First-principles data

Calculations on CrGa (P4/nmm) with PBEsol yield a Debye temperature (elastic) of 458.6 K. Calculations on Mg2HfPb (P4/mmm) with HSE06 yield a Debye temperature (elastic) of 272.1 K. With PBEsol, we obtain for Ba2AlTaO6 (Fm-3m) a Debye temperature (elastic) of 526.8 K. Calculations on Nb8Ni3Ru (C2/m) with r2SCAN yield a Debye temperature (elastic) of 300.6 K. With r2SCAN, we obtain for Mg2NbN3 (C2/c) a Debye temperature (elastic) of 617.7 K. With r2SCAN, we obtain for Ca3AsBrCl2 (P4/mmm) a Debye temperature (elastic) of 331.2 K. Calculations on YbBr2 (Pnnm) with HSE06 yield a Debye temperature (elastic) of 151.2 K. With r2SCAN, we obtain for B4P3As (Amm2) (on the lattice of B4P3Sb) a Debye temperature (elastic) of 900.4 K.